When CTe2 [P42/mnm] (at 0.5 GPa) is calculated with r2SCANh, the theoretical band gap is 1.41 eV. We ran MACE-MPA-0 (machine-learned potential) on Hg₂Zn₅S₅Se₂ [R3m] (+0.8% isotropic strain within the (0001) plane) and found that its volume is 23.3 Å³ per atom. We ran MS-B86bl on Ti₂PtAl₃ [P6₃/mmc] (+3% (0001) biaxial strain, out-of-plane dimension fixed) (remark: doubtful) and found that its energy relative to the unstrained cell is 22.88 meV/atom and its mean in-plane stress, positive in tension is 7.629 GPa. When CsSbN₂ [Fd3̄m] (under 2 GPa pressure) is calculated with HSE06, the volume is 21.4 Å³ per atom. When CSi5 [C222] (+4.5% biaxial strain in the (010) plane) is calculated with r2SCAN, the longest distance from Si to its first shell of neighbours is 2.379 Å and the strain normal to the (010) plane is -3.481 %. We ran N12 on KTlO [C2/m] (ε_[100] = -0.8%, uniaxial) and found that its theoretical smallest direct gap is 1.739 eV. We ran HSE06 on ZrNbSi₂Bi₂ [P4mm] (ε_[001] = +2.4%, uniaxial) and found that its density of states within about 0.2 eV of the Fermi level is 0.239 states/eV per atom. We ran PET-MAD-S 1.6 (machine-learned potential) on Ti3TaCd2C2 [P3m1] and found that its elastic constant C44 is 61.53 GPa, its Poisson's ratio (Hill average) is 0.259, its longitudinal speed of sound in a polycrystal is 5.399 km/s, its transverse speed of sound in a polycrystal is 3.078 km/s and its elastic Debye temperature is 413.5 K.